First-principles data

ReO3-type WO3, point defect Re_{W}, Re doping level: 11.1%
functional: HSE06
theoretical gap between filled and empty levels: 0.000 eV

PbSn3Se4 (Cmmm, #65), point defect Va_{Pb} (q = 0), 32 atoms/cell
functional: OFR2
theoretical gap between filled and empty levels: 0.000 eV

TiS3 (P2_1/m, #11), point defect Al_{S} (site 2 of 3), 1/24 substitution
functional: LDA
theoretical gap between filled and empty levels: 0.000 eV

Hg3STe2 (I-4m2, #119), point defect As_{S}, 1/5 substitution
functional: rMS-RPBEl
theoretical gap between filled and empty levels: 0.000 eV

In3Ga4AsSb6 (Cm, #8), point defect Va_{Sb} (q = 0) (site 4 of 6), 42 atoms/cell
functional: PBEsol
theoretical gap between filled and empty levels: 0.000 eV

InAl2BN4 (P-42m), neutral In vacancy, 32-atom cell
functional: PBEsol
theoretical gap between filled and empty levels: 0.293 eV

In4P3Sb (Pmm2, #25)
functional: PBEsol
theoretical gap between filled and empty levels: 0.000 eV

SrSn2 (P-3m1, #164)
functional: PBEsol
theoretical gap between filled and empty levels: 0.000 eV

Ga4NPAs2 (Amm2), neutral Ga vacancy (next to 2 N), 32-atom cell
functional: HSE06
theoretical gap between filled and empty levels: 0.000 eV

In5Ga3As8 (P3m1, #156), point defect Va_{As} (q = 0) (next to 4 In), 32 atoms/cell
functional: vdW-DF2
theoretical gap between filled and empty levels: 0.000 eV

As2Te3, point defect Cl_{Te} (3-fold site) in a sheet, Cl doping level: 16.7%
functional: HSE06
theoretical gap between filled and empty levels: 0.000 eV

KNa2YCl6 (R3), O substituting for Cl (site 1 of 2), 1 in 18
functional: r2SCAN+D3(BJ)-ATM
theoretical gap between filled and empty levels: 1.931 eV